Task: estimate the r2SCAN result for TiNbB$_{2}$ (titanium niobium boride) (No. 38).
Answer: absorption of a small sphere in water (400 to 700 nm) 13 μm²/μm³ and absorption of a small sphere in water (700 to 1350 nm) 5.0 μm²/μm³

Task: estimate the r2SCAN+rVV10 result for Rb8O3Cl2 (C2/m).
Answer: electron mass (at 21° from [101]) 0.48 m_e and electron mass (across that direction) 0.45 m_e

Q: What does r2SCAN+rVV10 give for C10H20Cl2CuN4O10 (P-1)?
A: The quadrupole coupling size (Cl) is 69.6 MHz and the highest NQR line (Cl) is 34.9 MHz.

Q: What does r2SCAN+rVV10 give for K$_{2}$OsBr$_{4}$Cl$_{2}$ (No. 12)?
A: The electron mass (at 5° from the normal to the bc plane) is 4.7 m_e, the electron mass (at 5° from c) is 13 m_e and the electron mass (along b) is 16 m_e.

Q: What does r2SCAN+rVV10 give for C$_{20}$H$_{16}$Cd$_{2}$N$_{10}$O$_{16}$ (No. 2)?
A: The bulk over shear modulus is 2.18, the longitudinal sound speed is 4.11 km/s, the transverse sound speed is 2.19 km/s, the mean sound speed is 2.45 km/s, the Debye temperature is 342 K and the minimum lattice thermal conductivity is 1.0 W/(m K).

Task: estimate the r2SCAN+rVV10 result for the La-Mg-Bi compound La$_{2}$MgBi$_{4}$ (No. 115) (remark: metallic, and in good metals electrons carry most of the heat).
Answer: bulk over shear modulus 1.96, longitudinal sound speed 3.12 km/s, transverse sound speed 1.72 km/s, mean sound speed 1.92 km/s, Debye temperature 179 K and minimum lattice thermal conductivity 0.36 W/(m K)

Q: What does r2SCAN give for the 119Sn Mössbauer spectrum of NiSc2SnO6 (R3)?
A: The isomer shift against CaSnO3 or SnO2 (Sn) is 0.22 mm/s, the quadrupole splitting (Sn) is -0.19 mm/s, the field gradient Vzz (Sn) is 2.26 ×10²¹ V/m² and the field gradient's asymmetry (Sn) is 0.00.

Task: estimate the r2SCAN result for Pd2RhTe2 (Ibam).
Answer: absorption of a small sphere in water (400 to 700 nm) 17 μm²/μm³ and absorption of a small sphere in water (700 to 1350 nm) 4.9 μm²/μm³